[PET-OMat-S (machine-learned potential)] Na2LiCu3Si6 in R32: lowest optical phonon at the zone centre (negative if imaginary) = -132.8 cm⁻¹
[PBEsol] Au2CaSn7 in #139, uniaxial strain ε = +2.25% along [001] (remark: doubtful): energy relative to the unstrained cell = 0.628 meV/atom
[OFR2] AgAlIrNb in #131: formation energy = -0.19 eV/atom
[HSE06+D3(BJ)] NbPt2Se6 in #12: density of states within about 0.2 eV of the Fermi level = 0.258 states/eV per atom
[r2SCAN+D3(BJ)] Au2H8Sn in #2, uniaxial strain ε = -0.8% along [100]: volume = 11.1 Å³/atom
[SevenNet-l3i5 (machine-learned potential)] AgCaSi2Zn in #5: shear modulus (Hill average) = 26.44 GPa, Young's modulus (Hill average) = 70.64 GPa, highest zone-centre vibration of the computed cell = 452.3 cm⁻¹, energy relative to the I-4m2 order = 5.153 meV/atom, Poisson's ratio (Hill average) = 0.336, longitudinal speed of sound in a polycrystal = 4.728 km/s
[HSE06] Pt5SbSc in #123: formation energy = -0.95 eV/atom
[r2SCAN] Ga2Al2PSb3 in C2, on the lattice of Ga2Al2AsSb3: bulk modulus = 54 GPa